HISS predicts that tetragonal Hf2GaSb3 (hafnium gallium antimonide) [P-4m2] (at p = 6 GPa) has an average volume per atom of 21 Å3/atom.

rVV10 gives cubic Ta-Mo-Ir compound Ta2MoIr [Fm-3m] an average volume per atom of 17 Å3/atom.